When F at the fcc Ir Σ9 (221)[1-10] symmetric tilt GB (substitutional at the most compressed Ir site, one solute per 0.89 nm²) is calculated with r2SCAN (remark: this method missed its lab check), the impurity segregation energy with respect to the substitutional position in bulk Ir (negative = attractive) is -0.43 eV.